First-principles data

## a shorted capacitor of tetragonal (P4mm) PbTiO3 (001) between Ru-ended RuAl(001) electrodes, 16 cation planes thick, ending in TiO2 below and PbO above, CsCl-type RuAl strained to fit the film, abrupt single-domain model, polarized away from the top interface, planes counted from the interface that the polarization points away from
r²SCAN+rVV10 results
remark: not checked against measurements; the electrode is strained by up to 8.0%
density of states at the Fermi level in cation plane 13: 0.0036 per eV per cation
density of states at the Fermi level in cation plane 14: 0.38 per eV per cation
density of states at the Fermi level in cation plane 15: 0.021 per eV per cation
density of states at the Fermi level in cation plane 16: 0.21 per eV per cation

## a shorted capacitor of tetragonal (P4mm) PbZr0.5Ti0.5O3 (001) between Ni(001) electrodes, 17 cation planes thick, ending in PbO, ordered alloy, fcc Ni strained to fit the film, single domain, planes counted from the interface that the polarization points away from
r²SCAN+rVV10 results
remark: not checked against measurements; an interface reacted
density of states at the Fermi level in cation plane 13: 9.4e-05 per eV per cation
density of states at the Fermi level in cation plane 14: 0.00063 per eV per cation
density of states at the Fermi level in cation plane 15: 0.0038 per eV per cation
density of states at the Fermi level in cation plane 16: 0.017 per eV per cation
density of states at the Fermi level in cation plane 17: 0.14 per eV per cation